formula & case & functional & remark & result \\
\hline
a-SiO$_{2}$ with a surface OH coverage of 4.1 per nm² & Mo(CO)6 adsorbed on a full inhibitor layer of methanesulfonic acid (bound by MeSO3H + OH* → CH3SO3* + H2O; 3.4 per nm²), less one molecule per cell,, cell footprint 1.45 nm², gas pressure set to 10 Pa & transition-state theory on HSE06-D3(BJ)//r2SCAN+rVV10 & not checked against measurements; one patch of a glass that a learned potential made; the slab has a lower form; with estimated vibrations & log10 of the equilibrium fractional coverage by the intact molecule, ignoring reactions (250 °C) -4.1 \\
bare W(110) & MoCl5 adsorbed on a full inhibitor layer of methanethiol (bound by MeSH → CH3S* + ½ H2; 8.1 per nm²), less one molecule per cell,, 1.48 nm² cell, gas at 10 Pa & transition-state theory on optB88-vdW//r2SCAN+rVV10 & not checked against measurements; each molecule is taken to wait as the bound ion; the adsorbed precursor is ionized, so this holds only at about one per cell; the reference layer relaxed to a lower form; with estimated vibrations & log10 of the equilibrium fractional coverage by the intact molecule, ignoring reactions (400 °C) 0.0 \\
amorphous Si$_{3}$N$_{4}$ with 4.3×10¹⁴ cm⁻² NH$_{2}$ and 4.3×10¹⁴ cm⁻² NH & HCOOH adsorbed, cell footprint 1.16 nm², gas pressure set to 10 Pa & transition-state theory on optB88-vdW//r2SCAN+rVV10 & not checked against measurements; one patch of a glass that a learned potential made; the slab has a lower form & log10 of the equilibrium fractional coverage by the intact molecule, ignoring reactions (250 °C) -3.8 \\
clean Ru(0001) & RuO4 adsorbed on a full inhibitor layer of bis(dimethylamino)dimethylsilane (bound by SiMe2(NMe2)2 → SiC6H17N2* + ½ H2; 1.9 per nm²), cell footprint 1.57 nm², gas pressure set to 10 Pa & transition-state theory on rev-vdW-DF2//r2SCAN+rVV10 & not checked against measurements; the adsorbed precursor is ionized, so this holds only at about one per cell; with estimated vibrations & log10 of the equilibrium fractional coverage by the intact molecule, ignoring reactions (250 °C) -0.2 \\